Computed values

Formula & Space group & System & Method & Remark & Result \\
\hline
orthorhombic MgHg$_2$S$_3$ & Imm2 & Co interstitial (Co$_{i}$) & r²SCAN+rVV10, against HSE06's band edges & - & depth of the defect's deepest level from the nearer band edge 0.18 eV \\
orthorhombic ordered Sn$_{0.75}$Ge$_{0.25}$O$_2$ & Immm & Co interstitial (Co$_{i}$) & r²SCAN, against HSE06's band edges & - & depth of the defect's deepest level from the nearer band edge 1.11 eV \\
Nd3S2I5 & Pnma & interstitial H & r²SCAN+rVV10, against HSE06's band edges & 4f levels left out & depth of the defect's deepest level from the nearer band edge 0.97 eV; donor ionisation energy (E$_C$ − E$_D$) 0.97 eV; energy of the defect's acceptor level (E$_{VBM}$ = 0) 1.73 eV; ΔE$_{form}$(H_i, q = +1) at the VBM 0.25 eV \\
brownmillerite Sr2In2O5 & Ima2 & N on O's site & r²SCAN+rVV10, against HSE06's band edges & - & depth of the defect's deepest level from the nearer band edge 0.99 eV; donor ionisation energy (E$_C$ − E$_D$) 1.90 eV; energy of the defect's acceptor level (E$_{VBM}$ = 0) 1.33 eV; classical capture barrier 0.07 eV; acceptor-related emission peak energy 0.50 eV \\
monoclinic SiTeS & P2$_1$/c & substitutional P impurity at the S site (P$_{S}$) & r²SCAN+rVV10, against HSE06's band edges & - & depth of the defect's deepest level from the nearer band edge 1.25 eV; E$_A$ − E$_V$ of the dopant 1.42 eV \\
tetragonal ZnIn$_2$SnP$_4$ & I$\bar{4}$2m & substitutional Si impurity at the P site (Si$_{P}$) & r²SCAN, against HSE06's band edges & - & depth of the defect's deepest level from the nearer band edge 0.39 eV; energy of the defect's acceptor level (E$_{VBM}$ = 0) 0.39 eV; classical capture barrier 1.21 eV; acceptor-related emission peak energy 0.90 eV \\
rhombohedral Te$_7$O$_6$F$_{30}$ & R$\bar{3}$ & substitutional P impurity at the Te site (P$_{Te}$) & r²SCAN+rVV10, against HSE06's band edges & - & depth of the defect's deepest level from the nearer band edge 2.11 eV; defect emission peak energy 1.59 eV; classical capture barrier 0.58 eV \\
NaNd5Se8 & I-4 & As on Se's site & r²SCAN+rVV10, against HSE06's band edges & 4f levels left out & depth of the defect's deepest level from the nearer band edge 0.93 eV; donor ionisation energy (E$_C$ − E$_D$) 1.40 eV; E$_A$ − E$_V$ of the dopant 0.93 eV \\
cubic ordered Hg$_{0.25}$Cd$_{0.75}$S & P$\bar{4}$3m & H interstitial (H$_{i}$) & a hydrogen-like model (on r²SCAN+rVV10's band mass) & a hydrogen-like estimate & depth of the defect's deepest level from the nearer band edge 0.01 eV; donor ionisation energy (E$_C$ − E$_D$) 0.01 eV \\
monoclinic AuO & C2/m & H interstitial (H$_{i}$) & r²SCAN+rVV10, against HSE06's band edges & - & depth of the defect's deepest level from the nearer band edge 0.14 eV; donor ionisation energy (E$_C$ − E$_D$) 0.59 eV; ΔE$_{form}$(H_i, q = +1) at the VBM 0.71 eV \\
δ-GaSe & P63mc & Zn on Ga's site & a hydrogen-like model (on r²SCAN+rVV10's band mass) & a hydrogen-like estimate & depth of the defect's deepest level from the nearer band edge 0.06 eV; energy of the defect's acceptor level (E$_{VBM}$ = 0) 0.06 eV \\
orthorhombic Bi$_2$Se$_3$ & - & substitutional As impurity at the Se site (As$_{Se}$) & r²SCAN+rVV10, against HSE06's band edges & - & depth of the defect's deepest level from the nearer band edge 0.73 eV; donor ionisation energy (E$_C$ − E$_D$) 0.73 eV; energy of the defect's acceptor level (E$_{VBM}$ = 0) 0.80 eV; classical capture barrier 0.14 eV; acceptor-related emission peak energy 0.50 eV \\
chalcopyrite AgAlTe$_2$ & - & substitutional Be impurity at the Al site (Be$_{Al}$) & a hydrogen-like model (on r²SCAN+rVV10's band mass) & a hydrogen-like estimate & depth of the defect's deepest level from the nearer band edge 0.07 eV; energy of the defect's acceptor level (E$_{VBM}$ = 0) 0.07 eV \\
monoclinic LaYO$_2$(O$_2$) & Cm & substitutional Na impurity at the Y site (Na$_{Y}$) & r²SCAN, against HSE06's band edges & - & depth of the defect's deepest level from the nearer band edge 1.71 eV \\
tetragonal ordered Ba$_{0.25}$Sr$_{0.75}$TiO$_3$ & I4mm & Cu interstitial (Cu$_{i}$) & r²SCAN, against HSE06's band edges & - & depth of the defect's deepest level from the nearer band edge 1.27 eV \\
orthorhombic ZnSnN$_2$ & Pna2$_1$ & substitutional Al impurity at the Sn site (Al$_{Sn}$) & a hydrogen-like model (on r²SCAN's band mass) & a hydrogen-like estimate & depth of the defect's deepest level from the nearer band edge 0.05 eV; Al acceptor level above the valence band maximum 0.05 eV \\
tetragonal ordered BeSn$_{0.5}$Si$_{0.5}$P$_2$ & I$\bar{4}$ & Al interstitial (Al$_{i}$) & r²SCAN, against HSE06's band edges & - & depth of the defect's deepest level from the nearer band edge 0.69 eV \\
tetragonal PtS & P4$_2$/m & P interstitial (P$_{i}$) & r²SCAN, against HSE06's band edges & - & depth of the defect's deepest level from the nearer band edge 0.61 eV \\
Rb6CdO4 & P63mc & N on O's site & r²SCAN+rVV10, against HSE06's band edges & - & depth of the defect's deepest level from the nearer band edge 0.84 eV; donor ionisation energy (E$_C$ − E$_D$) 1.95 eV; E$_A$ − E$_V$ of the dopant 2.40 eV \\
orthorhombic LaGaO$_3$ & Pnma & Mg interstitial (Mg$_{i}$) & r²SCAN, against HSE06's band edges & - & depth of the defect's deepest level from the nearer band edge 0.87 eV \\
orthorhombic Ba$_3$Al$_2$N$_4$ & Pnna & H interstitial (H$_{i}$) & r²SCAN+rVV10, against HSE06's band edges & - & depth of the defect's deepest level from the nearer band edge 0.72 eV; donor ionisation energy (E$_C$ − E$_D$) 0.72 eV; energy of the defect's acceptor level (E$_{VBM}$ = 0) 1.92 eV; ΔE$_{form}$(H_i, q = +1) at the VBM -0.78 eV \\
MgGa2GeN4 & I-42m & interstitial Cu & r²SCAN, against HSE06's band edges & - & depth of the defect's deepest level from the nearer band edge 0.24 eV \\
cubic ordered In$_{0.75}$Ga$_{0.25}$Sb & P$\bar{4}$3m & H interstitial (H$_{i}$) & r²SCAN+rVV10, against HSE06's band edges & - & depth of the defect's deepest level from the nearer band edge 0.04 eV; donor ionisation energy (E$_C$ − E$_D$) 0.04 eV; energy of the defect's acceptor level (E$_{VBM}$ = 0) 0.35 eV; ΔE$_{form}$(H_i, q = +1) at the VBM 1.52 eV \\
rhombohedral InAsF$_6$ & R$\bar{3}$ & substitutional Ge impurity at the As site (Ge$_{As}$) & r²SCAN, against HSE06's band edges & - & depth of the defect's deepest level from the nearer band edge 1.91 eV; E$_A$ − E$_V$ of the dopant 1.91 eV \\